Computed values

We ran r2SCAN+D3(BJ) on the neutral point defect H_{i} in S1 Te1 W1 (space group P-6m2) (calculated in a cell of 24 atoms) (remark: doubtful: the moment doesn't fit the electron count, so bands are partly filled on this k-mesh) and found that its net spin magnetisation per cell is 0.616 μB and its largest atomic spin magnetic moment is 0.090 μB.

We ran r2SCAN+rVV10 on the point defect Ir_{Sn} in kesterite-type Cu2ZnSnS4 (substituted fraction x = 1/4) (remark: doubtful) and found that its net spin magnetisation per cell is 1 μB and its largest atomic spin magnetic moment is 0.480 μB.

When the point defect As_{O} (site 5 of 6) in Hf3 O12 Sr4 Ti1 (space group P-1) (substituted fraction x = 1/24) is calculated with Hartree-Fock, the net spin magnetisation per cell is 1 μB and the largest atomic spin magnetic moment is 0.514 μB.

We ran DFT-PBEsol on the neutral point defect Va_{As} in As1 Ga2 P1 (space group P-4m2) (calculated in a cell of 32 atoms) (remark: doubtful) and found that its net spin magnetisation per cell is 0.246 μB and its largest atomic spin magnetic moment is 0.024 μB.

When the point defect In_{Se} (site 1 of 2) in S2 Se1 (space group P1) (substituted fraction x = 1/12) is calculated with HSE06+D3(BJ) (remark: doubtful), the net spin magnetisation per cell is 1 μB.

We ran DFT (r2SCAN) on the neutral point defect Ru_{Al} (8-fold site) in Al3 Co1 Ru2 (space group P4/nmm) (calculated in a cell of 24 atoms) (remark: doubtful) and found that its net spin magnetisation per cell is 2.323 μB.

When the neutral point defect Va_{Hf} in Hf2 Pt1 S6 (space group P-3m1) (calculated in a cell of 36 atoms) is calculated with vdW-DF-cx (remark: doubtful: the moment doesn't fit the electron count, so bands are partly filled on this k-mesh), the net spin magnetisation per cell is 1.623 μB and the largest atomic spin magnetic moment is 0.194 μB.

When Be substituting for Al (next to 2 As and 2 P) in InAl3P2As2 (space group P-4m2) (1 in 12) is calculated with mBEEF (remark: doubtful), the net spin magnetisation per cell is 0.385 μB and the largest atomic spin magnetic moment is 0.053 μB.

We ran DFT-PBEsol on the point defect Se_{Al} (site 1 of 2) in Al4 O7 Sr1 (space group C2/c) (substituted fraction x = 1/8) and found that its net spin magnetisation per cell is 1 μB.

When the neutral point defect Va_{Ag} in Ag1 F4 Rh1 (space group C2/c) (calculated in a cell of 24 atoms) is calculated with r2SCAN+D3(BJ), the net spin magnetisation per cell is 0.999 μB and the largest atomic spin magnetic moment is 0.166 μB.

We ran DFT-PBEsol on a neutral As vacancy (site 2 of 4) in Ga2Al5BAs8 (space group Fmm2) (32-atom cell) (remark: doubtful) and found that its net spin magnetisation per cell is 1 μB.

When the neutral point defect Va_{V} in F1 O1 V1 (space group P4_12_12) (calculated in a cell of 24 atoms) is calculated with r2SCAN+rVV10, the net spin magnetisation per cell is 11 μB and the largest atomic spin magnetic moment is 1.589 μB.

We ran DFT (r2SCAN) on the point defect N_{O} (next to 1 Cd and 3 Zn) in Cd1 O5 Zn4 (space group I-4) (substituted fraction x = 1/15) and found that its net spin magnetisation per cell is 1 μB and its largest atomic spin magnetic moment is 0.538 μB.

We ran MVS on the point defect Cd_{Li} in Ca1 Li1 Sb1 (space group Pnma) (substituted fraction x = 1/8) (remark: doubtful) and found that its net spin magnetisation per cell is 0.477 μB and its largest atomic spin magnetic moment is 0.043 μB.

We ran DFT (r2SCAN) on the point defect Si_{P} in H1 Mg1 Na3 O8 P2 (space group P-1) (substituted fraction x = 1/6) and found that its net spin magnetisation per cell is 1 μB and its largest atomic spin magnetic moment is 0.408 μB.

We ran hybrid DFT (HSE06) on the point defect Pb_{In} (site 1 of 2) in Al3 In4 N7 (space group I-4m2) (25% Pb doping) (remark: doubtful) and found that its net spin magnetisation per cell is 0.125 μB and its largest atomic spin magnetic moment is 0.049 μB.

When the neutral point defect Va_{N} in a sheet of CuC3NH4I (calculated in a cell of 40 atoms) is calculated with DFT (r2SCAN), the net spin magnetisation per cell is 1 μB and the largest atomic spin magnetic moment is 0.146 μB.

When the neutral point defect Va_{In} (next to 1 In, 2 S and 1 Se) in Ga1 In3 S3 Se1 (space group Pm) (calculated in a cell of 32 atoms) is calculated with DFT (LDA), the net spin magnetisation per cell is 0.994 μB and the largest atomic spin magnetic moment is 0.325 μB.

When the neutral point defect Va_{Br} in Br1 Fe1 O1 (space group P2/c) (calculated in a cell of 24 atoms) is calculated with optB88-vdW (remark: doubtful), the net spin magnetisation per cell is 0.015 μB and the largest atomic spin magnetic moment is 3.672 μB.

We ran hybrid DFT (HSE06) on the point defect Si_{Se} in rock-salt MgSe (substituted fraction x = 1/27) and found that its net spin magnetisation per cell is 2 μB and its largest atomic spin magnetic moment is 0.426 μB.

We ran PBEsol+SOC on the point defect Sc_{W} in tetragonal CaWO4 (substituted fraction x = 1/8) and found that its net spin magnetisation per cell is 2.999 μB, its largest atomic spin magnetic moment is 0.498 μB and its highest atom-resolved orbital moment mL in absolute value is 0.004 μB.

We ran DFT (LDA) on the point defect Pt_{Ag} in AgCN4H4 (space group P-1) (substituted fraction x = 1/4) and found that its net spin magnetisation per cell is 1 μB and its largest atomic spin magnetic moment is 0.468 μB.

We ran vdW-DF-cx on the point defect Pt_{Ni} (site 2 of 2) in kagome-staircase Ni3V2O8 (substituted fraction x = 1/6) and found that its net spin magnetisation per cell is 10 μB and its largest atomic spin magnetic moment is 1.498 μB.

When P2 S15 Se13 Sn12 Ti3 (space group Cm) (two widely spaced dopants) is calculated with OFR2 (remark: doubtful: the moment doesn't fit the electron count, so bands are partly filled on this k-mesh), the net spin magnetisation per cell is 0.751 μB and the largest atomic spin magnetic moment is 0.072 μB.

When Ru substituting for V in tetragonal scheelite BiVO4 (space group I41/a) (1 in 4) is calculated with AM05+U (remark: doubtful: the moment doesn't fit the electron count, so bands are partly filled on this k-mesh), the net spin magnetisation per cell is 1.666 μB and the largest atomic spin magnetic moment is 0.999 μB.

When the point defect Re_{Mg} in B8 MgTe (substituted fraction x = 1/18) is calculated with DFT (r2SCAN), the net spin magnetisation per cell is 0.996 μB and the largest atomic spin magnetic moment is 0.920 μB.

When the point defect Co_{Zn} (site 2 of 5) in S1 Zn1 (space group Cm) (substituted fraction x = 1/15) is calculated with DFT-PBEsol, the net spin magnetisation per cell is 3 μB and the largest atomic spin magnetic moment is 2.162 μB.

We ran r2SCAN+D3(BJ)-ATM on the neutral point defect Va_{O} (3-fold site) in Ba1 Ca1 O8 Ru2 (space group R-3) (calculated in a cell of 36 atoms) and found that its net spin magnetisation per cell is 12 μB and its largest atomic spin magnetic moment is 1.000 μB.

We ran r2SCAN+rVV10 on the point defect Li_{Ti} in tetragonal SrTiO3 (substituted fraction x = 1/8) (remark: doubtful: the moment doesn't fit the electron count, so bands are partly filled on this k-mesh) and found that its net spin magnetisation per cell is 2.836 μB and its largest atomic spin magnetic moment is 0.291 μB.

When the point defect P_{S} (site 1 of 7) in Hf3 S7 Se1 Zr1 (space group P3m1) (substituted fraction x = 1/28) is calculated with HSE06+D3(BJ) (remark: doubtful), the net spin magnetisation per cell is 0.000 μB and the largest atomic spin magnetic moment is 0.000 μB.

We ran DFT (LDA) on the point defect Mn_{Ru} in H6 Na4 Ru1 (space group R-3c) (substituted fraction x = 1/4) and found that its net spin magnetisation per cell is 1 μB and its largest atomic spin magnetic moment is 1.020 μB.

When O substituting for Br in Cs2PtCl2Br2 (space group Pmm2) (1 in 8) is calculated with DFT (r2SCAN), the net spin magnetisation per cell is 1 μB and the largest atomic spin magnetic moment is 0.540 μB.